Within DFT (LDA), the polar Pca2₁ phase of ZrO2 with 6.25 cat.% Ga and 6.25 cat.% Nb (mechanically free, single Zr28Ga2Nb2O64 SQS, monodomain, long axis as 1, polarization as 3, sign of P taken from the fluorite reference) (remark: not checked against measurements) is found to have a C11 of 363 GPa, a C22 of 376 GPa, a C33 of 375 GPa, a C23 of 129 GPa, a C13 of 114 GPa and a C12 of 145 GPa. The reaction SiMe3(NMe2) → SiC4H12N* + CH3* (SiMe3(NMe2) = (dimethylamino)trimethylsilane) on clean Mo(110) (1.12 nm² surface unit cell, gas-phase pressure of 10 Pa) was studied in transition-state theory on optB88-vdW//r2SCAN+rVV10 (remark: r2SCAN+rVV10 missed its lab check on sticking probabilities; with estimated vibrations), where its log10 of the first-order rate constant for reaction of the adsorbed species, in s⁻¹, at 250 °C equals 5.4. vapor-phase HCl addition to RuOF4 producing Ru(OH)ClF4 was studied in ωB97M-V//ωB97X-D3(BJ) (remark: not checked against measurements; spin-contaminated), where its ΔH_rxn at 298 K equals 47.3 kJ mol⁻¹, its ΔGr at 1 bar and 100 °C equals 90.2 kJ mol⁻¹, its ΔGr at 1 bar and 200 °C equals 101.4 kJ mol⁻¹, its ΔGr at 1 bar and 300 °C equals 112.4 kJ mol⁻¹ and its ΔGr at 1 bar and 400 °C equals 123.2 kJ mol⁻¹. Within ωB97X-D3(BJ), gaseous WSF3 (name: trifluorosulfidotungsten) is found to have a vibrational zero-point energy of 0.219 eV, a harmonic wavenumber of the lowest-frequency vibration of 118 1/cm and a harmonic wavenumber of the highest-frequency mode of 705 1/cm. Within scalar-relativistic r2SCAN, an isolated neutral Be–Tl atom pair (lowest-energy state found, with respect to the isolated atoms) (remark: not checked against measurements) is found to have an interaction potential at an internuclear distance of 0.45 Å of 739.9 eV, an interaction potential at an internuclear distance of 0.5 Å of 549.5 eV and an interaction potential at an internuclear distance of 0.6 Å of 323.0 eV. gaseous TiF3(NH3) (name: amminetrifluorotitanium) was studied in CCSD(T)//ωB97X-D3(BJ) (remark: not checked against measurements), where its adiabatic ionization potential equals 7.19 eV and its vertical electron affinity (VEA) equals 0.17 eV. gaseous WO2(OH) (name: hydroxodioxotungsten) was studied in PBE0-D3(BJ)//ωB97X-D3(BJ) (remark: not checked against measurements), where its ionization energy without geometry relaxation equals 9.78 eV, its adiabatic ionization potential equals 9.11 eV, its vertical electron affinity (VEA) equals 1.88 eV, its electron affinity (adiabatic) equals 2.04 eV and its anion vertical detachment energy equals 2.20 eV. Within rev-vdW-DF2, an AbA-BaB-stacked bilayer of Janus H-WSTe (Te-W-S, bottom to top) on WSe2 (stacking notation starts at the bottom, capitals mark anions, common in-plane lattice imposed on the layers) (remark: not checked against measurements) is found to have a VB edge position relative to E_vac on the upper side of -6.001 eV and an EC − E_vac,top of -5.115 eV. A Zn atom (bonded to 4 O; 3.66 Å from the defect) at interstitial H (charge -1; as H on metal; nearest metals Zn at 1.6 Å, Zn at 1.7 Å, In at 3.2 Å, In at 3.2 Å and Ga at 3.3 Å) in am-InGaZnO4 was studied in DFT (r2SCAN) (remark: not checked against measurements; a learned potential made the glass; usually not the lowest form at this charge; without the cell's charged background, about 0.2 eV higher per unit of positive charge; with the core hole its sign may differ), where its initial-state Zn 1s binding energy relative to the average for zinc in the defect-free film equals 0.24 eV and its initial-state Zn 1s core-level binding energy shift relative to the same atom in the defect-free structure equals -0.03 eV. Within RPBE//rev-vdW-DF2, the bond scission of adsorbed CH3CH(CH)NC(CH3)NCH(CH2)CH3 that gives CH3CH(CH)NC(CH3)NCH(CH)CH3* and H* on cobalt (0001) is found to have an activation barrier relative to the adsorbed reactant of 0.48 eV. Within LAK on r2SCAN geometries, an In atom (neighbours O at 2.08, 2.12, 2.18, 2.21, 2.27 and 2.29 Å; nearest metal Zn at 3.11 Å; 3.53 Å from the defect) at an O vacancy (charge +1; the missing O was bonded to 2 In and 2 Zn; nearest metals Zn at 2.0 Å, In at 2.1 Å, In at 2.4 Å, Zn at 2.8 Å and In at 3.4 Å) in a-In–Ga–Zn–O with cation ratio In:Ga:Zn = 2:1:3 (remark: not checked against measurements; a learned potential made the glass; it may ionize in a larger cell; the isotropic part lacks core polarization; this form is never the stable one in HSE06) is found to have an isotropic part of the ¹¹⁵In hyperfine tensor of 88.0 MHz, a principal ¹¹⁵In hyperfine coupling constant of least magnitude of 87.0 MHz, a principal value of A(¹¹⁵In) with the second-largest magnitude of 88.0 MHz and a principal hyperfine parameter Aii of ¹¹⁵In (largest in magnitude) of 89.0 MHz. Within r2SCAN+rVV10, a free-standing (001) slab of polar orthorhombic (Pca21) HfO2 with 6 cation layers (26 Å² surface cell, each face with 2 O replaced at 2 F per O, polar along [001], faces identified by polarization as cut) (remark: not checked against measurements; the film left that phase as it relaxed, and what it became depends on the search) is found to have an area-normalized excess energy ΔE/2A (average of both faces, relative to the crystal and free HF and H2O at 0 K) of -1.432 J m⁻², a relative energy (references: monoclinic P21/c bulk, free HF and free H2O, 0 K) of -345.5 meV per cation and a vacuum-level shift on going from the negatively to the positively polarised face of 0.00 eV.